Simulation summary

formula & space group & case & method & remark & result \\
\hline
clean α-Al$_{2}$O$_{3}$(0001) surface & - & C atom (in C6H16NSi; bonded to H, N and 2 C; one of 2 alike) of the adsorbed product of the step SiH3* → SiH2* + H* (earlier: SiH3(NiPr2) dissociates at its bond to NiPr2), coverage 0.73 per nm² & PBEsol ΔSCF on r²SCAN+rVV10 geometries & not checked against measurements; the product may have lower forms & core-level C 1s binding-energy shift (relative to C bonded to H, N and 2 C in gaseous SiH3(NiPr2)) -1.12 eV \\
clean Ta(110) & - & C atom (bonded to 3 H and C) of intact adsorbed acetic acid, coverage 0.81 per nm² & RPBE ΔSCF on r²SCAN+rVV10 geometries & not checked against measurements; at best metastable, as a reacted form is lower & C 1s binding energy shift with respect to C bound to 3 H and another C in gaseous AcOH (adsorbate-free surface's work function added) -1.35 eV \\
fluorinated bixbyite In$_{2}$O$_{3}$(111) with a bridging fluorine density of 3.4 × 10¹⁴ cm⁻² & - & C atom (in C3H9Si; bonded to 3 H and Si; one of 3 alike) of reacted SiMe3Cl (split into C3H9FSi (with F from the slab, with no bond to the surface) and Cl (on In)), coverage 0.56 per nm² & HSE06 ΔSCF on r²SCAN+rVV10 geometries & not checked against measurements; other products may be lower & ΔBE(C 1s) vs. C bonded to 3 H and 1 Si in Me3SiCl(g) -0.28 eV \\
HfO$_{2}$($\bar{1}$11) (monoclinic, hydroxylated, 2.3 terminal OH nm⁻² + 2.3 bridging OH nm⁻²) & - & C atom (in C6H17HfN3; bonded to 3 H and N; one of 5 alike) of the adsorbed product of the step O-Hf(NMe2)3* + O → O-Hf(NMe2)2(NMeCH2)* + OH (earlier: Hf(NMe2)4 binds at O-H and loses NMe2 as HNMe2), coverage 0.76 per nm² & r²SCAN ΔSCF on r²SCAN+rVV10 geometries & not checked against measurements; the product may have lower forms & C 1s binding-energy shift relative to gas-phase Hf(NMe2)4 (C bonded to 3 H and N), averaged over 8 atoms of this kind -0.26 eV; C 1s ΔE$_{i}$, initial-state part, relative to C bonded to 3 H and N in gaseous Hf(NMe2)4, averaged over 8 such atoms 0.60 eV; ΔBE_final(C 1s) vs. gas-phase TDMAHf, C with 3 H and N neighbours, mean over 8 such atoms -0.86 eV \\
bare ($\bar{1}$11) surface of monoclinic ZrO$_{2}$ & - & C atom (in C2H5; bonded to 3 H and C, and to Zr of the surface) of the adsorbed product of the step ZnEt* → Zn* + Et* (earlier: ZnEt2 dissociates at its bond to Et), coverage 0.75 per nm² & PBEsol ΔSCF on r²SCAN+rVV10 geometries & not checked against measurements; the product may have lower forms & C 1s XPS binding-energy shift relative to C bonded to 3 H and C in gaseous diethylzinc (DEZ) -0.87 eV \\
bare anatase TiO2(101) & - & C atom (in C6H14N; bonded to 3 H and C; one of 4 alike) of the adsorbed product of the step SiH3* → SiH2* + H* (earlier: SiH3(NiPr2) dissociates at its bond to NiPr2), coverage 0.86 per nm² & r²SCAN ΔSCF on r²SCAN+rVV10 geometries & not checked against measurements; the product may have lower forms & C 1s BE shift (reference: C attached to C and 3 H in SiH$_{3}$(NiPr$_{2}$) vapor) -0.70 eV; C 1s chemical shift in the initial-state approximation, referenced to carbon bonded to 3 H and one C in the free SiH$_{3}$(NiPr$_{2}$) molecule 0.46 eV; ΔBE_final-state(C 1s) vs. C bonded to 3 H and C in SiH$_{3}$(NiPr$_{2}$)(g) -1.16 eV \\
(101) surface of α-cristobalite SiO$_{2}$ with a single-silanol density of 4.9 nm⁻² & - & C atom (in C6H19GaHfN3O2; bonded to 3 H and N; one of 6 alike) of the adsorbed product of the step Ga-O-H* + Hf(NMe2)4 → Ga-O-Hf(NMe2)3* + HNMe2 (earlier: GaMe3 binds at O-H and loses Me as CH4, then H2O replaces the grafted group's Me with OH, releasing CH4 (twice)), coverage 0.61 per nm² & PBEsol ΔSCF on r²SCAN+rVV10 geometries & not checked against measurements; the product may have lower forms & C 1s binding-energy shift relative to gas-phase Hf(NMe2)4 (C bonded to 3 H and N), averaged over 8 atoms of this kind 0.25 eV \\
clean W(110) & - & C atom (in CH3; bonded to 3 H, and to 3 W of the surface) of the adsorbed product of the step GaMe3 → GaMe2* + Me*, coverage 0.88 per nm² & PBEsol ΔSCF on r²SCAN+rVV10 geometries & not checked against measurements; the product may have lower forms & ΔBE(C 1s) vs. C bonded to 3 H and Ga in GaMe3(g) (adsorbate-free surface work function added) -0.20 eV \\
clean Ir(111) & - & C atom (in C9H17N2Zr; bonded to 3 H and N; one of 4 alike) of reacted ZrCp(NMe2)3 (split into C9H17N2Zr (on Ir) and C2H6N (on Ir)), coverage 0.98 per nm² & PBEsol ΔSCF on r²SCAN+rVV10 geometries & not checked against measurements; other products may be lower & C 1s BE shift (adsorbate-free surface WF added, ref. C bonded to 3 H and N in ZrCp(NMe2)3 gas) -0.04 eV \\
ZnO(10$\bar{1}$0) (wurtzite), fluorinated, 11.9 F per square nanometre & - & C atom (bonded to 3 H and C; one of 2 alike) of intact adsorbed iPrOH, coverage 0.75 per nm² & r²SCAN ΔSCF on r²SCAN+rVV10 geometries & not checked against measurements; the surface is metastable, as it has a lower form; a bond of the surface opens & C 1s BE shift relative to C bonded to 3 H and C in isolated gas-phase IPA, 2-atom average 0.43 eV; initial-state part of the C 1s shift (relative to C bonded to 3 H and C in gaseous iPrOH, a mean over 2 such atoms) 1.45 eV; final-state (screening) part of the C 1s shift (relative to C bonded to 3 H and C in gaseous iPrOH, a mean over 2 such atoms) -1.02 eV \\
SiO$_{2}$/4H-SiC(1$\bar{1}$00) interface & - & C atom (bonded to 1 C at 1.56 Å and 3 Si at 1.90 to 1.95 Å; bonded to the added C; 1.1 Å into the 4H-SiC from the interface) at interstitial C (charge -1; spin moment 1 μB; 0.9 Å into the 4H-SiC from the interface) in a stack & r²SCAN ΔSCF on HSE06 geometries & atoms' shifts narrowly missed their lab check; one small model of the interface; the mean of any spin-split line; includes a wider rearrangement of the stack; atoms move off their sites & E$_{B}$(C 1s, with defect) − E$_{B}$(C 1s, same atom without defect) 0.19 eV \\
clean Pt(111) & - & C atom (in C2H6N; bonded to 3 H and N; one of 2 alike) of the adsorbed product of the step SiMe3* → SiMe2* + Me* (earlier: SiMe3(NMe2) dissociates at its bond to NMe2), coverage 0.94 per nm² & r²SCAN ΔSCF on r²SCAN+rVV10 geometries & not checked against measurements; the program warned about the relaxation's electronic state; the product may have lower forms & core-level C 1s binding-energy shift (relative to C bonded to 3 H and N in gaseous SiMe3(NMe2), after adding the adsorbate-free surface's work function) -0.54 eV; initial-state C 1s CLS (ref.: C bonded to 3 H and N in gas-phase DMATMS, work function Φ of the adsorbate-free surface added) 2.03 eV; final-state term of ΔE$_{B}$(C 1s) relative to C bonded to 3 H and N in gaseous (CH3)3SiN(CH3)2 (adsorbate-free work function φ added to the surface E$_{B}$) -2.57 eV \\
OH-terminated amorphous InGaZnO$_{4}$ (6.9 OH nm⁻²) & - & C atom (bonded to 2 H, N and C; C-N 1.50 Å, C-C 1.52 Å; one of 2 alike) of intact adsorbed SiH2(NEt2)2, coverage 0.43 per nm² & HSE06 ΔSCF on r²SCAN+rVV10 geometries & not checked against measurements; one small patch, and a learned potential made the glass; the surface is metastable, as it has a lower form; at best metastable, as a reacted form is lower; a bond of the surface opens & ΔE$_{B}$ C 1s (ref. C bonded to 2 H, N and C in gaseous BDEAS) -0.81 eV \\
gaseous benzenethiol (PhSH) & - & C atom (bonded to H and 2 C; C-C 1.39 Å; the higher in binding energy of 2 such; one of 2 alike), isolated molecule & all-electron r²SCAN ΔSCF on r²SCAN+rVV10 geometries & - & C 1s BE shift from C with 4 bonded H neighbors in CH$_{4}$ vapor -0.49 eV \\
β-Si3N4(0001) with 6.0 OH and 6.0 NH per nm² & - & C atom (in C10H31N5Ta, which has no bond to the surface; bonded to 3 H and N; one of 10 alike) of reacted Ta(NMe2)5 (turned into C10H31N5Ta (with H from the slab, with no bond to the surface)), coverage 0.67 per nm² & HSE06 ΔSCF on r²SCAN+rVV10 geometries & not checked against measurements; the surface is metastable, as it has a lower form; other products may be lower & C 1s core-level shift vs. C bonded to 3 H and N in gas-phase Ta(NMe2)5 1.23 eV \\
Ru(0001), with a full layer of H in fcc hollows & - & C atom (bonded to 3 H and C; one of 2 alike) of intact adsorbed SiH3(NEt2), coverage 0.99 per nm² & r²SCAN ΔSCF on r²SCAN+rVV10 geometries & not checked against measurements; the hole is probably overscreened in this small cell & core-level C 1s binding-energy shift (relative to C bonded to 3 H and C in gaseous SiH3(NEt2), after adding the adsorbate-free surface's work function) -0.66 eV; final-state (screening) part of the C 1s shift (relative to C bonded to 3 H and C in gaseous SiH3(NEt2), after adding the adsorbate-free surface's work function) -1.62 eV \\
gaseous dimethylcadmium (CdMe2) & - & C atom (bonded to 3 H and Cd; one of 2 alike), isolated molecule & all-electron r²SCAN ΔSCF on r²SCAN+rVV10 geometries & its lab check passed, but lacked some of these elements & C 1s BE shift from C with 4 bonded H neighbors in CH$_{4}$ vapor -1.51 eV \\
F–Si(100)(2×1) with one Si–F bond per dimer atom & - & C atom (in C5H2F6O2; bonded to H and 2 C) of reacted hexafluoroacetylacetone (enol) (inserted into a surface Si-Si bond), coverage 0.85 per nm² & r²SCAN ΔSCF on r²SCAN+rVV10 geometries & not checked against measurements; other products may be lower & ΔE$_{B}$(C 1s) relative to C bound to H and 2 C in gaseous H(hfac) -1.42 eV; initial-state part of the C 1s shift (relative to C bonded to H and 2 C in gaseous Hhfac) 0.22 eV; final-state (screening) part of the C 1s shift (relative to C bonded to H and 2 C in gaseous Hhfac) -1.64 eV \\
p(2×2) asymmetric-dimer reconstruction of clean Ge(100) & - & C atom (bonded to 2 H and 2 C; one of 2 alike) of intact adsorbed BuSH, coverage 0.78 per nm² & PBEsol ΔSCF on r²SCAN+rVV10 geometries & not checked against measurements & core-level C 1s binding-energy shift (relative to C bonded to 2 H and 2 C in gaseous BuSH, the lower in binding energy of 2 such) -0.77 eV \\
4H-SiC & P63mc & S on C's site next to Sc on Si's site, 4H polytype, charge +1, on the C site with 4 Si at 1.89 Å and the Si site with 4 C at 1.88 to 1.89 Å, atom: C with 3 Si at 1.82 to 1.85 Å and 1 Sc at 2.07 Å, 2.1 Å from the defect & PBEsol ΔSCF on r²SCAN geometries & such values missed their lab check & ΔE$_{B}$(C 1s) relative to the same site in the perfect lattice -0.65 eV; ΔE$_{B}$(C 1s) relative to the perfect-crystal C site average -0.68 eV \\
clean Co(0001) & - & C atom (in CH3Al; bonded to 3 H and Al) of reacted AlHMe2 (split into CH3Al (on Co), H (on Co) and CH3 (on Co)), coverage 1.19 per nm² & PBEsol ΔSCF on r²SCAN+rVV10 geometries & not checked against measurements; other products may be lower; the hole is probably overscreened in this small cell & core-level C 1s binding-energy shift (relative to C bonded to 3 H and Al in gaseous AlHMe2, after adding the adsorbate-free surface's work function) -0.91 eV \\
bare Ti(0001) & - & C atom (in C4H10NSi; bonded to 3 H and N; one of 2 alike) of reacted SiMe2(NMe2)2 (split into C4H10NSi (on Ti), 2 × H (on Ti) and C2H6N (on Ti)), coverage 0.84 per nm² & RPBE ΔSCF on r²SCAN+rVV10 geometries & not checked against measurements; other products may be lower; the hole is probably overscreened in this small cell; a charge-transfer final state, so the main line may lie higher & vacuum-referenced C 1s binding-energy shift (work function of the adsorbate-free surface added) vs. gas-phase SiMe2(NMe2)2 (C bonded to 3 H and N) -0.59 eV \\
clean (110)-oriented InP surface & - & C atom (in CH3; bonded to 3 H, and to In of the surface) of the adsorbed product of the step AlMe3 → AlMe2* + Me*, coverage 0.68 per nm² & r²SCAN ΔSCF on r²SCAN+rVV10 geometries & not checked against measurements; the product may have lower forms & C 1s binding energy shift relative to C bonded to 3 H and Al in gas-phase trimethylaluminum -1.62 eV; C 1s XPS binding energy shift due to initial-state effects, relative to C attached to 3 H and Al in trimethylaluminum (TMA) vapor 0.66 eV; ΔE$_{FS}$(C 1s) vs. C(3 H, Al) in AlMe3(g) -2.28 eV \\
pristine β-Ga$_{2}$O$_{3}$(010) & - & C atom (in C5H7O2; bonded to O and 2 C; one of 2 alike) of reacted acetylacetone (enol) (split into C5H7O2 (on Ga) and H (on O)), coverage 0.73 per nm² & HSE06 ΔSCF on r²SCAN+rVV10 geometries & not checked against measurements; the surface is metastable, as it has a lower form; other products may be lower; less sure, as electrons probably drifted into a level that the hole pulls down & C 1s CLS relative to the C bonded to O and 2 C in gas-phase acetylacetone (Hacac), with C–O bond 1.25 Å and C–C bonds 1.43 to 1.50 Å 0.53 eV \\
(111) surface of TiN with a full oxygen overlayer where the next nitrogen layer would lie and hydrogen on every third oxygen atom & - & C atom (in C6H19N2Si, which has no bond to the surface; bonded to 3 H and N; C-N 1.49 Å; one of 3 alike) of reacted SiMe2(NMe2)2 (turned into C6H19N2Si (with H from the slab, with no bond to the surface)), coverage 1.08 per nm² & PBEsol ΔSCF on r²SCAN+rVV10 geometries & not checked against measurements; an idealized termination; other products may be lower; the hole is probably overscreened in this small cell; a charge-transfer final state, so the main line may lie higher & vacuum-referenced C 1s binding-energy shift (work function of the adsorbate-free surface added) vs. gas-phase SiMe2(NMe2)2 (C bonded to 3 H and N) -0.08 eV \\
clean Mo(110) & - & C atom (bonded to H, 2 C and Mo; one of 4 alike) of intact adsorbed Mo(C6H6)2, coverage 0.89 per nm² & r²SCAN ΔSCF on r²SCAN+rVV10 geometries & not checked against measurements; partly dissociated, with a bond stretched by over 18% & core-level C 1s binding-energy shift (relative to C bonded to H, 2 C and Mo in gaseous Mo(C6H6)2, after adding the adsorbate-free surface's work function) -1.33 eV; initial-state part of the C 1s shift (relative to C bonded to H, 2 C and Mo in gaseous Mo(C6H6)2, after adding the adsorbate-free surface's work function) 1.02 eV; final-state (screening) part of the C 1s shift (relative to C bonded to H, 2 C and Mo in gaseous Mo(C6H6)2, after adding the adsorbate-free surface's work function) -2.35 eV \\
C & Fd$\bar{3}$m, No. 227 & substitutional Be adjacent to substitutional Be, charge -2, atom: C with 3 C at 1.51 to 1.53 Å and 1 Be at 1.60 Å, 1.6 Å from the defect & PBEsol ΔSCF on r²SCAN geometries & such values missed their lab check; one k-point can split like atoms by about 0.3 eV & C 1s BE shift vs. pristine crystal -3.61 eV \\
clean Al(111) & - & C atom (bonded to 3 F and C; one of 2 alike) of intact adsorbed hexafluoroacetylacetone (enol), coverage 0.91 per nm² & r²SCAN ΔSCF on r²SCAN+rVV10 geometries & not checked against measurements & core-level C 1s binding-energy shift (relative to C bonded to 3 F and C in gaseous Hhfac, a mean over 2 such atoms, after adding the adsorbate-free surface's work function) -2.75 eV; initial-state part of the C 1s shift (relative to C bonded to 3 F and C in gaseous Hhfac, a mean over 2 such atoms, after adding the adsorbate-free surface's work function) -0.82 eV; final-state (screening) part of the C 1s shift (relative to C bonded to 3 F and C in gaseous Hhfac, a mean over 2 such atoms, after adding the adsorbate-free surface's work function) -1.93 eV \\